DFT results

We ran DFT (PBEsol) on a nickel atom occupying a silver lattice site (Ni_Ag) in PtAgCu2 [#123] (1-in-8 replacement) and found that its density of states within about 0.4 eV of the Fermi level is 0.505 states/eV per atom.